DFT results

amorphous InGaZnO4, Ga atom (neighbours O at 1.88, 1.92, 1.98, 2.03 and 2.04 Å; nearest metal Zn at 3.06 Å; 5.62 Å from the defect) at an O vacancy with one H 2.5 Å away (charge 0; as H on metal; the missing O was bonded to 2 In and 2 Zn; the metals nearest to the vacant site are In at 2.3 Å, Zn at 2.4 Å, Zn at 2.4 Å, In at 2.8 Å and Zn at 2.9 Å)
functional: HSE06 on r²SCAN geometries
remark: a learned potential made the glass; it may ionize in a larger cell; this form is never the stable one in HSE06
integrated s spin density within the atom's PAW sphere: 0.008 electrons
p contribution to the atom's net spin in its projector augmented-wave (PAW) sphere: 0.004 electrons
d-orbital spin population in the atom's PAW sphere: 0.001 electrons